First-principles data

Calculations on hexagonal Sn2CuNi3 (space group #187) with MACE-MPA-0 (machine-learned potential) yield a heat of formation of -0.07 eV per atom. Calculations on Ga5Al3As8 (space group P3m1) (P3m1 order with 25% unlike pairs) with DFT-PBE yield a heat of formation of -0.39 eV per atom. With DFT-PBE, we obtain for trigonal Al2Co (space group #164) (in the ferromagnetic phase) a heat of formation of -0.21 eV per atom. In experiments on HfN (B1, Fm-3m), the formation enthalpy is -88.2 kcal/mol (298 K). Calculations on HfN (space group P63/mmc) (started as P63/mmc) with DFT-PBE (remark: doubtful: it includes the strain energy of another functional's geometry) yield a heat of formation of -1.63 eV per atom. With MACE-MPA-0 (machine-learned potential), we obtain for Sr2SbNbO6 (space group Amm2) a heat of formation of -2.58 eV per atom. Calculations on SiIn (space group Pm-3m) with DFT-r2SCAN (remark: doubtful: it includes the strain energy of another functional's geometry) yield a heat of formation of 0.60 eV per atom. Calculations on monoclinic ordered PtS0.5Se1.5 (space group #6) (Pm-type order, 33% pairs of dissimilar atoms) with r²SCAN+D3(BJ) yield a heat of formation of -0.45 eV per atom. With PW91, we obtain for tetragonal AgInSi2O6 (space group #121) (remark: doubtful: it includes the strain energy of another functional's geometry) a heat of formation of -1.63 eV per atom. With PET-MAD-S 1.6 (machine-learned potential), we obtain for monoclinic AsSb3Se3Te3 (space group #8) (remark: doubtful: it includes the strain energy of another functional's geometry) a heat of formation of -0.08 eV per atom. With MACE-MPA-0 (machine-learned potential), we obtain for tetragonal CuCa2AsO4 (space group #123) a heat of formation of -1.86 eV per atom. Calculations on orthorhombic ordered GaAs0.5Sb0.5 (space group #25) with DFT-PBEsol yield a heat of formation of 0.02 eV per atom. With MACE-MPA-0 (machine-learned potential), we obtain for orthorhombic PdFe4 (space group #69) a heat of formation of 0.06 eV per atom. With DFT-PBEsol, we obtain for tetragonal SiZr2TiO8 (space group #82) a heat of formation of -3.29 eV per atom. In experiments on TiO2 (phase not stated), the formation enthalpy is -944.7 kJ/mol (298 K). With DFT-PBEsol, we obtain for fluorite TiO2 (space group Fm-3m) a heat of formation of -2.86 eV per atom. With DFT-r2SCAN, we obtain for BiSb (space group Fm-3m) a heat of formation of 0.05 eV per atom. With r²SCAN+rVV10, we obtain for monoclinic Ti2MgS2Se2 (space group #12) (remark: doubtful: it includes the strain energy of another functional's geometry) a heat of formation of -1.52 eV per atom. Calculations on tetragonal Hf2LaKO6 (space group #123) with DFT-r2SCAN yield a heat of formation of -3.54 eV per atom. Calculations on tetragonal Zn2SnMgO4 (space group #111) with DFT-PBEsol (remark: doubtful: it includes the strain energy of another functional's geometry) yield a heat of formation of -1.59 eV per atom. With DFT-PBEsol, we obtain for orthorhombic Ti2NiCo3 (space group #38) a heat of formation of -0.31 eV per atom. Calculations on CsPbI2Br (space group Pmmm) (started as Pmmm) with DFT-r2SCAN (remark: doubtful: it includes the strain energy of another functional's geometry) yield a heat of formation of -1.38 eV per atom. Calculations on Sr2ZrSnO6 (space group Fm-3m) with DFT-PBEsol yield a heat of formation of -2.83 eV per atom. With DFT-PBEsol, we obtain for cubic MnKCsF6 (space group #216) a heat of formation of -2.71 eV per atom. With DFT-PBE, we obtain for orthorhombic Sn2GeSiO8 (space group #44) a heat of formation of -1.79 eV per atom. Calculations on cubic Mn3Cr4YO12 (space group #204) with PBE+U yield a heat of formation of -2.43 eV per atom.